At the r²SCAN on HSE06 geometries level, the F-Mg pair (Fᵢ–Mg(Ga)) in GaN (charge -1, spin 1/2, about Cs symmetry, nucleus: Ga with 4 N at 1.94 to 1.95 Å, 4.15 Å from the atom with the most spin, mean of 2 alike) shows a quadrupole coupling eQVzz/h of ⁶⁹Ga of -1.36 MHz and a net spin on the atom (in its Voronoi cell) of 0.003 electrons.